compound & symmetry & system & functional & remark & result & experimental value \\
\hline
M'-O4TaY & - & (010) in-plane biaxial strain of +2%, no out-of-plane cell relaxation & PBE & - & E(ε) − E(0) 12.20 meV/atom; half-trace of the in-plane stress tensor (compression negative) 7.428 GPa & - \\
Br2Cl4K2Ti & #44 & - & PBE & - & calculated energy band gap 1.50 eV & - \\
IrRu6 & #164 & P = 3 GPa & PBEsol & - & average volume per atom 13.3 Å³ per atom & - \\
Ag5Au3 & #6 & - & EAM (force field) & - & lowest optical phonon frequency at Γ (imaginary shown as negative) 54.73 cm^-1 & - \\
O2SnZn & #99 & - & HSE06@PBE & - & calculated energy band gap 2.23 eV & - \\
GeSi6Sn & #160 & +3.6% (0001) biaxial strain & r2SCAN & - & E(ε) − E(0) 32.42 meV/atom; half-trace of the in-plane stress tensor (compression negative) 6.204 GPa & - \\
Au3CsO2 & #164 & - & PBEsol & - & harmonic average of the effective mass of holes over crystal directions 0.637 m₀ & - \\
YInSc5N7 & Cm & +2% biaxial strain in the (001) plane & PET-OMAD-S (machine-learned potential) & - & E(ε) − E(0) 11.22 meV/atom; half-trace of the in-plane stress tensor (compression negative) 7.361 GPa & - \\
SnTa2Zn & #47 & - & PBE & without LO-TO splitting & highest-frequency Γ mode without LO–TO splitting 192 cm^-1 & - \\
Cu3Li4NbO8 & #12 & - & PBE+U & - & total magnetic moment per atom 0.22 μ_B/atom & - \\
Ge2SSe & R-3m & - & PBEsol & - & lattice parameter along the a axis 3.856 angstrom; unit cell dimension c 18.86 angstrom; ρ 5.258 g cm⁻³; mean nearest-neighbour distance 2.705 angstrom; shortest Se nearest-neighbour distance 2.766 angstrom; distance from selenium to the furthest atom in its first coordination sphere 2.766 angstrom & - \\
InBP2 & R3m & -2% biaxial strain in the (0001) plane & r2SCAN & - & calculated energy band gap 0.00 eV & - \\
Hf4S7Se & #6 & - & SCAN & doubtful: it includes the strain energy of another functional's geometry & ΔEf -1.76 eV atom⁻¹ & - \\
BrClTl2 & #123 & - & PBE & - & bulk modulus K 21 GPa & - \\
AlAsGaSb & #8 & - & PBEsol & - & isotropic shear modulus μ (Hill approximation) 33.07 GPa; VRH Young's modulus 83.65 GPa; Voigt-Reuss-Hill Poisson ratio ν_VRH 0.265; Vickers hardness predicted by an empirical model 4.994 GPa; isotropic aggregate VP 4.685 km s⁻¹; speed of sound (shear waves, polycrystal) 2.650 km s⁻¹ & - \\
CdO & P4/nmm & - & HSEsol & - & calculated energy band gap 0.00 eV & CdO (Fm-3m): optical gap = 2.1 eV (mostly optical gaps, may exceed electronic gap) \\
Al5GaP6 & #8 & +1% (100) biaxial strain & PBE0@PBE & - & calculated energy band gap 2.78 eV & - \\
AgLi2Sb & #225 & - & LDA & - & DOS within ~0.2 eV of EF 0.286 states/eV per atom; Fermi-surface average of vF 6.795 10⁵ m/s & - \\
AsGa2InP2 & #44 & under uniaxial strain of -1.2% in the [100] direction & PBEsol & - & lattice parameter along the a axis 3.932 angstrom; lattice parameter b 3.997 angstrom; unit cell dimension c 17.15 angstrom; ρ 4.819 g cm⁻³; mean nearest-neighbour distance 2.409 angstrom; shortest Ga nearest-neighbour distance 2.369 angstrom & - \\
pyrite-type O2Sn & - & - & HSE06 & - & calculated energy band gap 2.03 eV & O2Sn (phase not stated): band gap = 3.6 eV (macroscopic bulk) \\
Al4Cu3Ni & #123 & +1.5% (110) biaxial strain & PBEsol & - & lattice strain Δd/d0 of the (110) planes -1.078 % & - \\
Cl2Fe & #136 & -1.6% (001) biaxial strain & PBE & not the ground state; doubtful & DOS within ~0.2 eV of EF 1.200 states/eV per atom; E(ε) − E(0) 1.715 meV/atom & - \\
O5Ta2 & #8 & +1.6% axial strain along [001] at fixed cross-section & PBE & - & mean nearest-neighbour distance 1.953 angstrom; shortest Ta nearest-neighbour distance 1.871 angstrom; distance from tantalum to the furthest atom in its first coordination sphere 2.302 angstrom & - \\
Mo2Ru3 & R-3m & +2% biaxial strain in the (10-10) plane, other dimensions held & PBE & doubtful & E(ε) − E(0) 21.52 meV/atom & - \\
FeNiPd & #44 & under uniaxial strain of -3% in the [010] direction & WC & - & total magnetic moment per atom 1.25 μ_B/atom & - \\
Co2FeMg & #123 & - & PBEsol & - & ΔEf 0.07 eV atom⁻¹ & - \\
HfOs & #221 & -1% (111) biaxial strain & rev-vdW-DF2 & - & lowest optical phonon frequency at Γ (imaginary shown as negative) 154.0 cm^-1 & - \\
S5SeSn3 & #156 & P = 0.5 GPa & PBE+D3(BJ) & - & lattice parameter along the a axis 3.689 angstrom; unit cell dimension c 17.28 angstrom; ρ 4.855 g cm⁻³; mean nearest-neighbour distance 2.598 angstrom; shortest Sn nearest-neighbour distance 2.585 angstrom; distance from tin to the furthest atom in its first coordination sphere 2.684 angstrom & - \\
Al2HfO6Pb & #123 & P = 6 GPa & r2SCAN & - & average volume per atom 9.8 Å³ per atom & - \\
GeNiPdSi & #25 & P = 4.5 GPa & PBE & - & lattice parameter along the a axis 3.280 angstrom; lattice parameter b 3.331 angstrom; unit cell dimension c 4.970 angstrom; ρ 8.131 g cm⁻³; mean nearest-neighbour distance 2.377 angstrom; shortest Pd nearest-neighbour distance 2.389 angstrom & - \\
PtPdSi2 & Pmc21 & +3.6% biaxial strain in the (010) plane, other dimensions held & PBE & - & DOS within ~0.2 eV of EF 0.265 states/eV per atom & - \\
Ge7Si & #38 & +2% axial strain along [010] at fixed cross-section & PBE & - & calculated energy band gap 0.00 eV & - \\